Computed values

Compound  Symmetry  Method  Result
Cm₂Ni₂Cu  Immm  r²SCAN  average Bader volume of Cm 20.8 Å³; mean Ni Bader volume 16.1 Å³; mean Cu Bader volume 16.2 Å³
InPd₄Y₅  P4/mmm  r²SCAN  mean Y Bader volume 16.0 Å³; mean Pd Bader volume 27.7 Å³; mean In Bader volume 33.3 Å³
Pd3AuBi2Sb6  R-3  r²SCAN  mean Pd Bader volume 20.2 Å³; mean Au Bader volume 24.1 Å³; mean Bi Bader volume 26.6 Å³; mean Sb Bader volume 25.7 Å³
AsNaO₉W₂  P2₁2₁2₁  r²SCAN  mean Na Bader volume 9.5 Å³; mean W Bader volume 8.9 Å³; mean As Bader volume 7.5 Å³; mean O Bader volume 15.5 Å³
La3Pd8Zn3  C2/m  r²SCAN  mean La Bader volume 20.8 Å³; mean Pd Bader volume 20.2 Å³; mean Zn Bader volume 14.4 Å³
Y11Cu4Al9  Cmmm  r²SCAN  mean Y Bader volume 17.2 Å³; mean Cu Bader volume 22.5 Å³; mean Al Bader volume 27.8 Å³
Na2YWO4(PO4)  Ibca  r²SCAN  mean Na Bader volume 9.9 Å³; mean Y Bader volume 11.7 Å³; mean W Bader volume 11.8 Å³; mean P Bader volume 2.7 Å³; mean O Bader volume 17.5 Å³
Cs₂Sc₂Se₆Ti  C2/m  r2SCAN+rVV10  mean Cs Bader volume 36.4 Å³; mean Sc Bader volume 10.7 Å³; mean Ti Bader volume 9.9 Å³; mean Se Bader volume 34.6 Å³
RbS₂Sm  R-3m  r2SCAN+rVV10  mean Rb Bader volume 27.5 Å³; mean Sm Bader volume 18.0 Å³; mean S Bader volume 33.6 Å³
CoTaTi  Fddd  r²SCAN  mean Ti Bader volume 11.2 Å³; mean Ta Bader volume 18.1 Å³; mean Co Bader volume 15.7 Å³
TaZr₂  C2/m  r²SCAN  mean Zr Bader volume 20.1 Å³; mean Ta Bader volume 24.5 Å³
Ag₁₅In₄Sb  P4/mmm  r²SCAN  mean Ag Bader volume 18.3 Å³; mean In Bader volume 18.4 Å³; mean Sb Bader volume 23.0 Å³
Ba₃S₇Th  Imm2  r2SCAN+rVV10  mean Ba Bader volume 26.4 Å³; mean Th Bader volume 20.0 Å³; mean S Bader volume 29.8 Å³
Sc4Zr5  I4/mmm  r²SCAN  mean Sc Bader volume 15.1 Å³; mean Zr Bader volume 30.4 Å³
Br₆HgPaPb  P-31c  r2SCAN+rVV10  mean Pb Bader volume 25.8 Å³; mean Hg Bader volume 43.3 Å³; mean Pa Bader volume 21.1 Å³; mean Br Bader volume 41.8 Å³
Al₄Ni₁₅Sc  P4/mmm  r²SCAN  mean Sc Bader volume 9.1 Å³; mean Ni Bader volume 13.0 Å³; mean Al Bader volume 5.1 Å³
Ba2HgO3  R-3m  r²SCAN  mean Ba Bader volume 25.4 Å³; mean Hg Bader volume 31.7 Å³; mean O Bader volume 17.9 Å³
YMg2Pt2  Cmc21  r²SCAN  mean Y Bader volume 16.2 Å³; mean Mg Bader volume 6.2 Å³; mean Pt Bader volume 36.1 Å³
InPd₈Se₂  Cm  r²SCAN  mean Pd Bader volume 16.4 Å³; mean In Bader volume 15.7 Å³; mean Se Bader volume 15.9 Å³
C₁₃H₁₆ClNOS  P-1  r2SCAN+rVV10  mean C Bader volume 10.2 Å³; mean H Bader volume 6.1 Å³; mean O Bader volume 15.5 Å³; mean N Bader volume 10.5 Å³; mean S Bader volume 21.6 Å³; mean Cl Bader volume 33.1 Å³
Hf₃Pd₁₂Zn  P4/mmm  r²SCAN  mean Hf Bader volume 12.3 Å³; mean Pd Bader volume 16.6 Å³; mean Zn Bader volume 11.8 Å³
Cr₃NbS₈  R-3m  r²SCAN  mean Cr Bader volume 9.3 Å³; mean Nb Bader volume 11.6 Å³; mean S Bader volume 23.4 Å³
Fe₃MnO₁₂Sr₄  Im-3m  r2SCAN+U  mean Sr Bader volume 15.0 Å³; mean Mn Bader volume 6.7 Å³; mean Fe Bader volume 6.6 Å³; mean O Bader volume 11.7 Å³
AlGaIr₄Sc₂  P4/mmm  r²SCAN  mean Sc Bader volume 8.7 Å³; mean Ir Bader volume 21.4 Å³; mean Ga Bader volume 11.2 Å³; mean Al Bader volume 5.2 Å³